- LaO2 (C2/m, #12): SCAN0 calculated band gap 6.4 eV
- Al4GaAsSb4 (Imm2, #44), at 2 GPa: revTPSS calculated band gap 0.8 eV
- IrBa3O6 (Fm-3m, #225): PBEsol+SOC calculated band gap 0.0 eV
- C4H7BrAtNS2 (Cc, #9): SCAN0 calculated band gap 4.3 eV